tetragonal (P42/nmc) Hf0.5Zr0.5O2 with Al on 3.12% of the cation sites and P on 3.12% of the cation sites (stress-free, one quasi-random Hf15Zr15AlPO64 cell) was studied in r2SCAN+rVV10 (remark: the tetragonal cell is distorted, and is tetragonal only on average; the cell is held, and may deform if free), where its effective polar phonon frequency equals 215 cm-1.